Computed values

Formula; Symmetry; Method; Remark; Result
Mo2W2S7Se; P3m1; GFN1-xTB (tight binding); doubtful: it relaxed to a cell whose proportions differ from the given one's by over 8%; "elastic stiffness coefficient c13 12.80 GPa; elastic stiffness coefficient c33 84.02 GPa; elastic stiffness coefficient c44 9.04 GPa; ν_VRH 0.277"
ZnSiN2; P3m1; GGA-PBEsol; -; "elastic stiffness coefficient c13 90.84 GPa; elastic stiffness coefficient c33 401.6 GPa; elastic stiffness coefficient c44 73.02 GPa"
AgBS2; I-42d; GGA-PBE; -; "elastic stiffness coefficient c13 75.60 GPa; elastic stiffness coefficient c33 105.3 GPa; elastic stiffness coefficient c44 22.48 GPa; ν_VRH 0.366"
GaInS2; R3m; PBE+D3(BJ); -; "elastic stiffness coefficient c13 11.88 GPa; elastic stiffness coefficient c33 41.89 GPa; elastic stiffness coefficient c44 10.71 GPa; ν_VRH 0.257"